Simulation summary

Within DFT-PBEsol, the (010) surface of Te2GeO6 in P21/c (10.3 Å film) is found to have an ionization energy of 6.9 eV.
Within DFT (LDA), a Ba₂PCl(11-20) slab in R-3m (11.4 Å film) is found to have an ionization energy of 3.2 eV.
Within DFT (LDA), the (11-20) surface of CdZnTe2 in P3m1 (8.8 Å film) is found to have an ionization energy of 5.6 eV.
A free-standing 2D crystal of ordered SnS₀.₅Se₁.₅ in Pm (2 layers) was studied in HSE06@PBE (remark: doubtful), where its ionization energy equals 6.5 eV.
a β-germanium nitride(0001) slab (4.6 Å film) was studied in DFT-PBE, where its ionization energy equals 6.1 eV.
Within optB86b-vdW, a sheet of Ga2TeSe in P-3m1 (1 layer) (remark: doubtful) is found to have an ionization energy of 5.2 eV.
Within DFT-PBE, an ordered In₀.₅Ga₀.₅Sb(11-20) slab in P3m1 (6.7 Å film) is found to have an ionization energy of 4.8 eV.
Within DFT-PBEsol, an Al₅P₃N₂(11-20) slab in R3m (7.2 Å film) is found to have an ionization energy of 5.3 eV.
A free-standing 2D crystal of ordered InTe₀.₅Se₀.₂₅S₀.₂₅ in Cm (1 layer) was studied in hybrid DFT (HSE06) (remark: doubtful), where its ionization energy equals 5.6 eV.
an ordered Sc₀.₈In₀.₂N(001) slab in I4/m (4.5 Å film) was studied in rev-vdW-DF2, where its ionization energy equals 4.1 eV.
Within DFT-PBE, a BiSbSe₃(010) slab in Cc (14.9 Å film) is found to have an ionization energy of 4.5 eV.
Within DFT-PBE, a CuPt-ordered Al₀.₅Ga₀.₅As(11-20) slab (8.1 Å film) is found to have an ionization energy of 5.2 eV.